First-principles data

ordered Hf₀.₅Zr₀.₅Ta₀.₅Nb₀.₅Ge (No. 15) by DFT (r2SCAN) -> mean distance from Zr to its 5 nearest neighbours 2.799 Å, mean distance from Hf to its 5 nearest neighbours 2.796 Å
ordered Hf₀.₂₅Zr₀.₇₅VSn (No. 38) by DFT (r2SCAN) -> mean distance from Zr to its 5 nearest neighbours 2.889 Å
HfZrSb (C2/c) by DFT (r2SCAN) -> mean distance from Zr to its 5 nearest neighbours 2.950 Å, mean distance from Hf to its 5 nearest neighbours 2.947 Å